monoclinic La2Ce3N6 (space group C2/m) | r²SCAN | volumetric mass density: 6.38 g/cm3 | E_hull (compound itself excluded from the hull): 75 meV/atom | E_coh per atom: 5.89 eV/atom
TlNdSe2 (space group R-3m) | r²SCAN | volumetric mass density: 6.77 g/cm3 | E_hull (compound itself excluded from the hull): -33 meV/atom
orthorhombic CoNi2N (space group Cmmm) | r²SCAN | volumetric mass density: 7.94 g/cm3 | E_hull (compound itself excluded from the hull): 120 meV/atom | E_coh per atom: 4.60 eV/atom | total density of states (TDOS) at E_F: 0.77 per eV per atom
triclinic Sr16UW7O40 (space group P1) | r²SCANh | volumetric mass density: 6.59 g/cm3 | E_hull (compound itself excluded from the hull): 17 meV/atom
BiSe (space group R3m) | LDA | volumetric mass density: 8.62 g/cm3 | E_hull (compound itself excluded from the hull): 42 meV/atom | total density of states (TDOS) at E_F: 0.33 per eV per atom; vs measured: BiSe (P-3m1): density 7.98 g/cm³
triclinic Zn4GaAl5Se12 (space group P1) | r²SCAN+rVV10 | volumetric mass density: 4.35 g/cm3 | E_hull (compound itself excluded from the hull): 45 meV/atom | E_coh per atom: 3.64 eV/atom
monoclinic Lu2Hf3S9 (space group C2/m) | r²SCAN+D4 | volumetric mass density: 5.96 g/cm3 | E_hull (compound itself excluded from the hull): 19 meV/atom
monoclinic Pb2Ti3O8 (space group C2/m) | r²SCAN+rVV10 | volumetric mass density: 6.43 g/cm3 | E_hull (compound itself excluded from the hull): 39 meV/atom | E_coh per atom: 6.11 eV/atom
monoclinic K2ZnCoO4 (space group Pc) | r²SCAN | volumetric mass density: 3.54 g/cm3 | E_hull (compound itself excluded from the hull): 51 meV/atom | E_coh per atom: 3.89 eV/atom
tetragonal Hf2GeSiAs2 (space group P-4m2) | r²SCAN | volumetric mass density: 9.32 g/cm3 | E_hull (compound itself excluded from the hull): 41 meV/atom | E_coh per atom: 5.23 eV/atom | total density of states (TDOS) at E_F: 0.30 per eV per atom
trigonal TiCu2P2 (space group P-3m1) | r²SCAN | volumetric mass density: 5.53 g/cm3 | E_hull (compound itself excluded from the hull): -5 meV/atom | E_coh per atom: 4.46 eV/atom | total density of states (TDOS) at E_F: 0.18 per eV per atom
orthorhombic YRhGeO5 (space group Pbam) | r²SCAN | volumetric mass density: 6.32 g/cm3 | E_hull (compound itself excluded from the hull): 30 meV/atom | E_coh per atom: 5.67 eV/atom